Q: What does PET-OMat-S (machine-learned potential) give for CoAg8 in I4/mmm?
A: The bulk modulus K is 91 GPa.

Q: What does GGA-PBEsol give for MgCdHg2Te4 in P4mm?
A: The electronic density of states near the Fermi level (within about 0.2 eV) is 0.468 states/eV per atom.

Task: estimate the MS-PBEl result for Bi₂SbTe₄ in No. 74.
Answer: electronic density of states near the Fermi level (within about 0.4 eV) 0.371 states/eV per atom

Task: estimate the HSE06 hybrid DFT result for In₄GaScP₆ in No. 25.
Answer: calculated minimum direct band gap 1.852 eV

Task: estimate the r2SCAN meta-GGA result for Au2Sn3Pb in P42/mcm.
Answer: ΔH_f 0.0 eV atom⁻¹

Task: estimate the PET-MAD-S 1.6 (machine-learned potential) result for Ga₅BN₅P in No. 8 (remark: without LO-TO splitting).
Answer: maximum zone-center phonon frequency (no LO-TO splitting) 879 cm⁻¹

Task: estimate the MACE-MPA-0 (machine-learned potential) result for Ir3Si2 in P-3m1 (+1% biaxial strain in the (0001) plane).
Answer: ΔE vs. the undeformed cell 2.909 meV per atom and mean in-plane stress σ_∥ (positive = tensile) 3.226 GPa

Task: estimate the PET-OMat-S (machine-learned potential) result for Ag₂MnCl₄ in No. 82.
Answer: ΔH_f -0.9 eV atom⁻¹

Q: What does GGA-PBEsol give for LiZr2Mo in P4/mmm (remark: doubtful: it relaxed to a cell whose proportions differ from the given one's by over 8%)?
A: The electronic density of states near the Fermi level (within about 0.2 eV) is 1.062 states/eV per atom and the mean magnitude of the group velocity on the Fermi surface is 2.937 10⁵ m/s.

Q: What does DFT-LDA give for CaCrCl6 in R-3?
A: The volume is 21 Å³/atom.

Q: What does GGA-PBEsol give for Sc₂MnGa in No. 123?
A: The bulk modulus K is 88 GPa.

Q: What does OFR2 give for PTeSe₃ in No. 11 (at 6 gigapascals)?
A: The reflectance R at λ = 589 nm is 46.77 %, the 589 nm refractive index is 3.236, the extinction coefficient κ (λ = 589 nm) is 2.524, the 193 nm refractive index is 0.863 and the extinction coefficient κ (λ = 193 nm) is 2.102.

Q: What does r2SCAN+D3(BJ) give for ordered ScSbSe₁.₅Te₁.₅ in No. 6 (at 4 gigapascals)?
A: The lattice constant a is 6.845 Å, the b is 3.949 Å, the c-axis lattice parameter is 9.790 Å, the crystallographic density D_x is 6.170 g/cc, the ⟨d_NN⟩ is 2.724 Å and the d_min(Te–first shell) is 2.698 Å.

Task: estimate the HSE06 hybrid DFT result for Pb₃ZnSSe₃ in No. 8.
Answer: calculated minimum direct band gap 1.804 eV, Voigt–Reuss–Hill shear modulus 13.07 GPa, Hill Young's modulus E_H 33.46 GPa, Poisson's ratio ν_H in the Hill approximation 0.280, longitudinal wave velocity of the polycrystalline aggregate 2.490 km/s and speed of sound (shear waves, polycrystal) 1.376 km/s

Q: What does GGA-PBEsol give for Pb₄MgSe₂Te₃ in No. 107?
A: The elastic modulus C13 is 9.72 GPa, the elastic modulus C33 is 115.6 GPa, the elastic modulus C44 is 9.72 GPa, the Poisson's ratio ν_H in the Hill approximation is 0.285, the longitudinal wave velocity of the polycrystalline aggregate is 3.154 km/s and the speed of sound (shear waves, polycrystal) is 1.729 km/s.

Task: estimate the GFN1-xTB (tight binding) result for B₄P₃As in No. 121 (-3% [001] uniaxial strain, lateral dimensions fixed).
Answer: ΔE vs. the undeformed cell 10.45 meV per atom and longitudinal stress in uniaxial tension (+) or compression (−) -9.272 GPa

Q: What does MACE-MPA-0 (machine-learned potential) give for Ru2FeAl in Fm-3m (-0.8% biaxial strain in the (110) plane) (remark: not the ground state)?
A: The volume is 13 Å³/atom.

Q: What does HSE06 hybrid DFT give for CsYMnCl₆ in No. 149?
A: The largest local magnetic moment (spin contribution) is 4.585 μB.

Task: estimate the GGA-PBEsol result for ScAgV₂O₇ in No. 5 (uniaxially strained by -1.6% along [100]).
Answer: calculated energy band gap 1.6 eV

Task: estimate the HSE06 hybrid DFT result for Mg2Y6N in Fm-3m (-2.4% biaxial strain in the (001) plane).
Answer: calculated energy band gap 0.0 eV

Q: What does PBEsol+SOC give for NiAgGa4 in P4/mmm?
A: The electronic density of states near the Fermi level (within about 0.2 eV) is 0.357 states/eV per atom.

Q: What does PBEsol+D3 give for CaAg₂SnSe₄ in No. 121 (constrained to the CaAg₂SnS₄ lattice) (remark: doubtful)?
A: The hole effective mass m_h* harmonically averaged over directions is 0.392 m0.

Task: estimate the r2SCAN+D3(BJ) result for gold(III) fluoride in No. 12.
Answer: average of the 6 shortest interatomic distances from the Au site 2.271 Å

Q: What does evGW0@r2SCAN give for ordered Ta₁.₅Nb₀.₅O₅ in No. 8 (at 4 gigapascals)?
A: The calculated energy band gap is 3.5 eV.

Q: What does MACE-MPA-0 (machine-learned potential) give for Hf₆PbAs₂ in No. 143?
A: The Voigt–Reuss–Hill shear modulus is 56.15 GPa, the Hill Young's modulus E_H is 148.2 GPa, the elastic modulus C11 is 199.4 GPa, the elastic modulus C12 is 114.7 GPa, the elastic modulus C13 is 106.0 GPa and the elastic modulus C33 is 181.1 GPa.

Q: What does MS-PBEl give for In4NSb3 in I222 (at 2 GPa) (remark: doubtful: the k-mesh, or the interpolation on it, may be too coarse)?
A: The electronic density of states near the Fermi level (within about 0.2 eV) is 0.461 states/eV per atom.

Task: estimate the r2SCAN meta-GGA result for YSc₅AlN₇ in No. 160.
Answer: lattice constant a 3.190 Å, c-axis lattice parameter 54.57 Å, crystallographic density D_x 4.545 g/cc and ⟨d_NN⟩ 2.240 Å

Task: estimate the rVV10 result for C₄H₂₄Cl₂N₈NiO₈S₄ in No. 2.
Answer: largest local magnetic moment (spin contribution) 1.517 μB

Task: estimate the r2SCAN meta-GGA result for Y₅Nb₂O₁₂ in No. 12 ((001) in-plane biaxial strain of +2%).
Answer: distance from yttrium to the furthest atom in its first coordination sphere 2.438 Å and lattice strain Δd/d_0 of the (001) planes -1.606 %

Task: estimate the OFR2 result for KPbTa2O6 in Fm-3m (+2% uniaxial strain along [110]).
Answer: electronic density of states near the Fermi level (within about 0.2 eV) 0.246 states/eV per atom

Task: estimate the GGA-PBEsol result for TaW₆Al in No. 166.
Answer: lowest ω_opt(Γ) (< 0 if imaginary) 108.5 cm⁻¹

Task: estimate the HSE06+BSE result for Bi₂LaGaO₆ in No. 146.
Answer: reflectance R at λ = 589 nm 19.02 % and 589 nm refractive index 2.547